Computed values

Q: What does SevenNet-0 (machine-learned potential) give for trigonal Bi2 Mg2 Yb1 (P3̄m1, no. 164) (biaxially strained by -2.4% in the (0001) plane)?
A: The energy difference ΔE with respect to the unstrained lattice is 4.522 meV/atom and the mean in-plane stress (negative in compression) is -1.046 GPa.

Q: What does r2SCAN+D3(BJ) give for zinc-blende cadmium(II) sulfide (F4̄3m, no. 216) (biaxially strained by -1% in the (001) plane)?
A: The energy difference ΔE with respect to the unstrained lattice is 0.755 meV/atom and the mean in-plane stress (negative in compression) is -0.460 GPa.

Q: What does WC give for trigonal Al2 As1 Sb1 (P3m1, no. 156) (biaxially strained by -2% in the (0001) plane)?
A: The energy difference ΔE with respect to the unstrained lattice is 9.041 meV/atom and the mean in-plane stress (negative in compression) is -2.857 GPa.

Q: What does DFT-PBEsol give for tetragonal tantalum arsenide (TaAs) (I4₁md, no. 109) (+1% (001) biaxial strain, out-of-plane dimension fixed)?
A: The energy difference ΔE with respect to the unstrained lattice is 4.692 meV/atom and the mean in-plane stress (negative in compression) is 4.450 GPa.